Crystal  Case  Theory  Remark  QCC C_Q for Zn-67 [MHz]
a-Ga-Zn-O (cation ratio Ga:Zn = 1:2)  Zn atom (bonded to 4 O; 3.32 Å from the defect) at an O vacancy (charge +2; the missing O was bonded to 4 Zn; nearest metals Zn at 1.9 Å, Zn at 2.1 Å, Zn at 2.4 Å, Zn at 3.0 Å and Zn at 3.3 Å)  HSE06 on r²SCAN geometries  such values missed their lab check; a learned potential made the glass  -19.2